{"formula": "CFBr⁺ formation from gas-phase CFBrI (e⁻ + CFBrI → CFBr⁺ + I + 2e⁻)", "xc": "CCSD(T)//ωB97X-D3(BJ)", "remark": "not checked against measurements", "minimum energy thermochemically required for the reaction at 0 K [eV]": 11.08}
{"formula": "gas-phase ion-pair formation e⁻ + AlCpCl → AlCl⁺ + Cp⁻ + e⁻", "xc": "r2SCAN-D4//ωB97X-D3(BJ)", "remark": "not checked against measurements", "minimum energy thermochemically required for the reaction at 0 K [eV]": 9.11}
{"formula": "the gas-phase dissociative ionization e⁻ + Mg(NCO)2 → Mg(NCO) + NCO⁺ + 2 e⁻", "xc": "r2SCAN-D4//ωB97X-D3(BJ)", "remark": "not checked against measurements", "minimum energy thermochemically required for the reaction at 0 K [eV]": 16.30}
{"formula": "gas-phase dissociative electron attachment e⁻ + PH2Me → PHMe + H⁻", "xc": "r2SCAN-D4//ωB97X-D3(BJ)", "remark": "not checked against measurements", "minimum energy thermochemically required for the reaction at 0 K [eV]": 2.60}
{"formula": "dissociation of an isolated TiCl4(PH3) molecule into TiCl3(PH3) and Cl⁻ upon capture of a free electron", "xc": "B2GP-PLYP-D3(BJ)//ωB97X-D3(BJ)", "remark": "not checked against measurements", "minimum energy thermochemically required for the reaction at 0 K [eV]": -0.03}
{"formula": "gas-phase dissociative electron attachment e⁻ + SiMeCl3 → SiCl3 + CH3⁻", "xc": "PBE0-D3(BJ)//ωB97X-D3(BJ)", "remark": "not checked against measurements", "minimum energy thermochemically required for the reaction at 0 K [eV]": 3.94}
{"formula": "gas-phase dissociative electron attachment e⁻ + GaMe2(SMe) → GaMe(SMe) + CH3⁻", "xc": "B2GP-PLYP-D3(BJ)//ωB97X-D3(BJ)", "remark": "not checked against measurements", "minimum energy thermochemically required for the reaction at 0 K [eV]": 3.17}
{"formula": "dissociation of an isolated SbFBr molecule into SbF and Br⁻ upon capture of a free electron", "xc": "PBE0-D3(BJ)//ωB97X-D3(BJ)", "remark": "not checked against measurements", "minimum energy thermochemically required for the reaction at 0 K [eV]": -0.41}
{"formula": "gas-phase dissociative ionization e⁻ + RhCp(OH2) → RhCp + H2O⁺ + 2 e⁻", "xc": "r2SCAN-D4//ωB97X-D3(BJ)", "remark": "not checked against measurements", "minimum energy thermochemically required for the reaction at 0 K [eV]": 13.04}
{"formula": "polar dissociation of an isolated SiH3(OAc) molecule to SiH2(OAc)⁺ and H⁻ by electron impact", "xc": "ωB97M-V//ωB97X-D3(BJ)", "remark": "not checked against measurements", "minimum energy thermochemically required for the reaction at 0 K [eV]": 9.11}
{"formula": "gas-phase electron-impact dissociative ionization AlH3(PH3) + e⁻ → H⁺ + AlH2(PH3) + 2e⁻", "xc": "ωB97M-V//ωB97X-D3(BJ)", "remark": "not checked against measurements", "minimum energy thermochemically required for the reaction at 0 K [eV]": 17.12}
{"formula": "dissociation of an isolated IrOBr molecule into IrO and Br⁻ upon capture of a free electron", "xc": "PBE0-D3(BJ)//ωB97X-D3(BJ)", "remark": "not checked against measurements; a ground state's spin is unsure", "minimum energy thermochemically required for the reaction at 0 K [eV]": 0.16}
{"formula": "polar dissociation of an isolated MoI2 molecule to MoI⁺ and I⁻ by electron impact", "xc": "PBE0-D3(BJ)//ωB97X-D3(BJ)", "remark": "not checked against measurements", "minimum energy thermochemically required for the reaction at 0 K [eV]": 7.44}
{"formula": "gas-phase dissociative ionization e⁻ + CH2OMe → CH3OCH + H⁺ + 2 e⁻", "case": "parent molecule: methoxymethyl radical", "xc": "CCSD(T)//ωB97X-D3(BJ)", "remark": "not checked against measurements", "minimum energy thermochemically required for the reaction at 0 K [eV]": 16.99}
{"formula": "polar dissociation of an isolated C2HF5 molecule to CF3CHF⁺ and F⁻ by electron impact", "case": "parent molecule: pentafluoroethane", "xc": "B2GP-PLYP-D3(BJ)//ωB97X-D3(BJ)", "remark": "not checked against measurements", "minimum energy thermochemically required for the reaction at 0 K [eV]": 11.23}
{"formula": "gas-phase ion-pair formation e⁻ + TiCl3(StBu) → TiCl3⁻ + StBu⁺ (rearranged) + e⁻", "xc": "r2SCAN-D4//ωB97X-D3(BJ)", "remark": "not checked against measurements", "minimum energy thermochemically required for the reaction at 0 K [eV]": 7.38}
{"formula": "the gas-phase dissociative ionization e⁻ + SbEt → Sb + C2H5⁺ + 2 e⁻", "xc": "r2SCAN-D4//ωB97X-D3(BJ)", "remark": "not checked against measurements", "minimum energy thermochemically required for the reaction at 0 K [eV]": 10.09}
{"formula": "the gas-phase dissociative electron attachment e⁻ + C2F5 → C2F4⁻ + F", "case": "parent molecule: pentafluoroethyl radical", "xc": "CCSD(T)//ωB97X-D3(BJ)", "remark": "not checked against measurements", "minimum energy thermochemically required for the reaction at 0 K [eV]": 3.19}
{"formula": "polar dissociation of an isolated RuI(CO)4 molecule to Ru(CO)4⁺ and I⁻ by electron impact", "xc": "r2SCAN-D4//ωB97X-D3(BJ)", "remark": "not checked against measurements", "minimum energy thermochemically required for the reaction at 0 K [eV]": 6.69}
{"formula": "the gas-phase dissociative electron attachment e⁻ + Hf(CF3)(OMe)3 → Hf(OMe)3 + CF3⁻", "xc": "B2GP-PLYP-D3(BJ)//ωB97X-D3(BJ)", "remark": "not checked against measurements", "minimum energy thermochemically required for the reaction at 0 K [eV]": 1.86}
{"formula": "the gas-phase ion-pair formation e⁻ + Al(vinyl)Cl2 → AlCl2⁻ + C2H3⁺ + e⁻", "xc": "B2GP-PLYP-D3(BJ)//ωB97X-D3(BJ)", "remark": "not checked against measurements", "minimum energy thermochemically required for the reaction at 0 K [eV]": 10.24}
{"formula": "gas-phase dissociative ionization e⁻ + Mo(NtBu)2H2 → Mo(NtBu)H2 + NtBu⁺ (rearranged) + 2 e⁻", "xc": "B2GP-PLYP-D3(BJ)//ωB97X-D3(BJ)", "remark": "not checked against measurements; the double hybrid and the other functionals disagree", "minimum energy thermochemically required for the reaction at 0 K [eV]": 11.71}
{"formula": "gas-phase dissociative electron attachment e⁻ + TaCl4(SMe) → TaCl4 + SMe⁻", "xc": "r2SCAN-D4//ωB97X-D3(BJ)", "remark": "not checked against measurements", "minimum energy thermochemically required for the reaction at 0 K [eV]": 1.10}
{"formula": "dissociation of an isolated SiH3OO molecule into SiH3O and O⁻ upon capture of a free electron", "case": "parent molecule: silylperoxyl radical", "xc": "CCSD(T)//ωB97X-D3(BJ)", "remark": "not checked against measurements", "minimum energy thermochemically required for the reaction at 0 K [eV]": 1.20}
{"formula": "the gas-phase dissociative ionization e⁻ + RuF → Ru⁺ + F + 2 e⁻", "xc": "PBE0-D3(BJ)//ωB97X-D3(BJ)", "remark": "not checked against measurements; an atom's spin-orbit lowering may be too small", "minimum energy thermochemically required for the reaction at 0 K [eV]": 11.51}
{"formula": "gas-phase electron-impact dissociative ionization e + RuCl(NH2) → RuCl⁺ + NH2 + 2e", "xc": "B2GP-PLYP-D3(BJ)//ωB97X-D3(BJ)", "remark": "not checked against measurements", "minimum energy thermochemically required for the reaction at 0 K [eV]": 11.23}
{"formula": "the gas-phase dissociative ionization e⁻ + SiF(OSiH3) → SiF⁺ + SiH3O + 2 e⁻", "xc": "B2GP-PLYP-D3(BJ)//ωB97X-D3(BJ)", "remark": "not checked against measurements", "minimum energy thermochemically required for the reaction at 0 K [eV]": 13.05}
{"formula": "gas-phase dissociative ionization e⁻ + AlCl(OEt) → Al(OEt) + Cl⁺ + 2 e⁻", "xc": "r2SCAN-D4//ωB97X-D3(BJ)", "remark": "not checked against measurements", "minimum energy thermochemically required for the reaction at 0 K [eV]": 16.31}
{"formula": "WOBr⁺ formation from gas-phase WOBr2 (e⁻ + WOBr2 → WOBr⁺ + Br + 2e⁻)", "xc": "B2GP-PLYP-D3(BJ)//ωB97X-D3(BJ)", "remark": "not checked against measurements; a ground state's spin is unsure", "minimum energy thermochemically required for the reaction at 0 K [eV]": 12.41}
{"formula": "the gas-phase ion-pair formation e⁻ + GaCl(NH2) → GaCl⁺ + NH2⁻ + e⁻", "xc": "ωB97M-V//ωB97X-D3(BJ)", "remark": "not checked against measurements", "minimum energy thermochemically required for the reaction at 0 K [eV]": 10.55}
{"formula": "gas-phase electron-impact dissociative ionization e + B(SH)2 → B(SH)⁺ + SH + 2e", "xc": "CCSD(T)//ωB97X-D3(BJ)", "remark": "not checked against measurements", "minimum energy thermochemically required for the reaction at 0 K [eV]": 12.48}
{"formula": "gas-phase dissociative ionization e⁻ + HfCl4(NCMe) → HfCl3(NCMe) + Cl⁺ + 2 e⁻", "case": "NCMe: acetonitrile", "xc": "PBE0-D3(BJ)//ωB97X-D3(BJ)", "remark": "not checked against measurements", "minimum energy thermochemically required for the reaction at 0 K [eV]": 17.47}